DFT results

| formula | symmetry | case | functional | result |
|---|---|---|---|---|
| Ba4Sr3MgGe4 | Pm | +0.75% (001) biaxial strain | PBEsol | E(ε) − E(0) 0.486 meV/atom; average in-plane stress (σxx + σyy)/2 (tensile > 0) 0.346 GPa |
| antiperovskite Ca3SnO | Pm-3m | under biaxial strain of +1.5% in the (110) plane, other dimensions fixed | SevenNet-l3i5 (machine-learned potential) | E(ε) − E(0) 4.229 meV/atom; average in-plane stress (σxx + σyy)/2 (tensile > 0) 1.917 GPa |
| stannite-type Cu2ZnSiTe4 | - | under uniaxial strain of +3% in the [110] direction, other dimensions fixed | PET-MAD-S 1.6 (machine-learned potential) | E(ε) − E(0) 6.667 meV/atom; applied uniaxial stress (σ > 0 for tension) 2.629 GPa |
| Ca4Sn2S3O5 | Pm | under biaxial strain of +1% in the (001) plane, other dimensions fixed | PBEsol | E(ε) − E(0) 1.717 meV/atom; average in-plane stress (σxx + σyy)/2 (tensile > 0) 1.820 GPa |